formula & case & method & net μ_spin per cell [μB] & maximum site-projected spin moment [μB] \\
\hline
MnCr2O8 & Mn_Cr^{0} center in a sheet, 33-atom cell & DFT-PBEsol & 10 & 2.389 \\